1. Cu6Hg3As4S12 (R3), self-trapped electron: DFT-r2SCAN (remark: no self-trapped carrier was found) self-trapping energy E_ST 0.00 eV